Q: What does hybrid DFT (HSE06) give for Mo on Al's site in wurtzite AlN (P63mc) (in its lowest form at each charge) (remark: not checked against measurements)?
A: The P$_{min}$ (q = -1, E$_{F}$ at VBM), lowest principal value of the elastic dipole tensor P$_{ij}$ (P > 0 for expansion) is 3.1 eV, the intermediate principal component of the defect elastic dipole in charge state -1, Fermi energy at the valence-band maximum, positive for a defect that expands the host is 16.7 eV and the highest principal component of the elastic dipole tensor, P$_{max}$ (charge state -1, Fermi level at the valence band maximum, positive for expansion of the host) is 18.6 eV.

Q: What does DFT (r2SCAN) give for a nitrogen dopant on a carbon site next to a carbon vacancy defect in 4H-SiC (most stable geometry for each charge state) (remark: not checked against measurements)?
A: The P$_{min}$ (q = +1, E$_{F}$ at VBM), lowest principal value of the elastic dipole tensor P$_{ij}$ (P > 0 for expansion) is -14.2 eV, the intermediate principal component of the defect elastic dipole in charge state +1, Fermi energy at the valence-band maximum, positive for a defect that expands the host is -13.4 eV and the highest principal component of the elastic dipole tensor, P$_{max}$ (charge state +1, Fermi level at the valence band maximum, positive for expansion of the host) is 8.8 eV.

Task: estimate the hybrid DFT (HSE06) result for a nitrogen dopant on an oxygen site next to a hydrogen interstitial in HfO$_{2}$ (Pca2$_{1}$, no. 29) (most stable geometry for each charge state) (remark: not checked against measurements).
Answer: P$_{min}$ (q = +2, E$_{F}$ at VBM), lowest principal value of the elastic dipole tensor P$_{ij}$ (P > 0 for expansion) 5.1 eV, intermediate principal component of the defect elastic dipole in charge state +2, Fermi energy at the valence-band maximum, positive for a defect that expands the host 8.7 eV and highest principal component of the elastic dipole tensor, P$_{max}$ (charge state +2, Fermi level at the valence band maximum, positive for expansion of the host) 14.9 eV

Q: What does DFT (r2SCAN) give for B on Si's site next to interstitial F in diamond cubic Si (Fd-3m) (in its lowest form at each charge)?
A: The minimum principal component of the elastic dipole tensor for q = 0 (positive = expansive) is -7.7 eV, the median of the three elastic dipole tensor eigenvalues for the defect with charge 0 (positive when the crystal tends to expand) is -7.0 eV and the maximum eigenvalue of the elastic dipole tensor P$_{ij}$ for q = 0 (positive = expansive) is 5.7 eV.

Q: What does DFT (r2SCAN) give for an aluminum self-interstitial in corundum (Al$_{2}$O$_{3}$) (most stable geometry for each charge state) (remark: not checked against measurements)?
A: The P$_{min}$ (q = +1, E$_{F}$ at VBM), lowest principal value of the elastic dipole tensor P$_{ij}$ (P > 0 for expansion) is 29.3 eV, the intermediate principal component of the defect elastic dipole in charge state +1, Fermi energy at the valence-band maximum, positive for a defect that expands the host is 29.3 eV and the highest principal component of the elastic dipole tensor, P$_{max}$ (charge state +1, Fermi level at the valence band maximum, positive for expansion of the host) is 44.5 eV.

Q: What does DFT (r2SCAN) give for a gallium vacancy defect in GaN (most stable geometry for each charge state) (remark: the spin is unsure; not checked against measurements)?
A: The minimum principal component of the elastic dipole tensor for q = 0 (positive = expansive) is 3.1 eV, the median of the three elastic dipole tensor eigenvalues for the defect with charge 0 (positive when the crystal tends to expand) is 3.1 eV and the maximum eigenvalue of the elastic dipole tensor P$_{ij}$ for q = 0 (positive = expansive) is 3.2 eV.

Q: What does DD-r²SCAN give for a rhenium dopant on a silicon site in beta-Si$_{3}$N$_{4}$ (P6$_{3}$/m, no. 176) (most stable geometry for each charge state) (remark: not checked against measurements)?
A: The P$_{min}$ (q = -1, E$_{F}$ at VBM), lowest principal value of the elastic dipole tensor P$_{ij}$ (P > 0 for expansion) is 5.9 eV, the intermediate principal component of the defect elastic dipole in charge state -1, Fermi energy at the valence-band maximum, positive for a defect that expands the host is 18.3 eV and the highest principal component of the elastic dipole tensor, P$_{max}$ (charge state -1, Fermi level at the valence band maximum, positive for expansion of the host) is 19.7 eV.

Q: What does HSEsol give for a silver dopant on a silicon site in α-quartz SiO$_{2}$ (P3$_{2}$21, no. 154) (most stable geometry for each charge state) (remark: depends on the cell's size; not checked against measurements)?
A: The P$_{min}$ (q = -1, E$_{F}$ at VBM), lowest principal value of the elastic dipole tensor P$_{ij}$ (P > 0 for expansion) is 1.7 eV, the intermediate principal component of the defect elastic dipole in charge state -1, Fermi energy at the valence-band maximum, positive for a defect that expands the host is 1.8 eV and the highest principal component of the elastic dipole tensor, P$_{max}$ (charge state -1, Fermi level at the valence band maximum, positive for expansion of the host) is 16.2 eV.

Q: What does DFT (r2SCAN) give for a carbon dopant on an oxygen site in monoclinic Ga$_{2}$O$_{3}$ (most stable geometry for each charge state) (remark: not checked against measurements)?
A: The P$_{min}$ (q = +4, E$_{F}$ at VBM), lowest principal value of the elastic dipole tensor P$_{ij}$ (P > 0 for expansion) is 4.2 eV, the intermediate principal component of the defect elastic dipole in charge state +4, Fermi energy at the valence-band maximum, positive for a defect that expands the host is 11.1 eV and the highest principal component of the elastic dipole tensor, P$_{max}$ (charge state +4, Fermi level at the valence band maximum, positive for expansion of the host) is 17.0 eV.

Task: estimate the DD-r²SCAN result for an arsenic dopant on a zinc site in ZnO (most stable geometry for each charge state) (remark: not checked against measurements).
Answer: P$_{min}$ (q = +3, E$_{F}$ at VBM), lowest principal value of the elastic dipole tensor P$_{ij}$ (P > 0 for expansion) 11.5 eV, intermediate principal component of the defect elastic dipole in charge state +3, Fermi energy at the valence-band maximum, positive for a defect that expands the host 15.3 eV and highest principal component of the elastic dipole tensor, P$_{max}$ (charge state +3, Fermi level at the valence band maximum, positive for expansion of the host) 15.3 eV

Task: estimate the hybrid DFT (HSE06) result for Se on O's site in InGaZnO4 (P2/m) (with its cations ordered, in its lowest form at each charge) (remark: not checked against measurements).
Answer: minimum principal component of the elastic dipole tensor for q = 0 (positive = expansive) 15.5 eV, median of the three elastic dipole tensor eigenvalues for the defect with charge 0 (positive when the crystal tends to expand) 16.3 eV and maximum eigenvalue of the elastic dipole tensor P$_{ij}$ for q = 0 (positive = expansive) 24.2 eV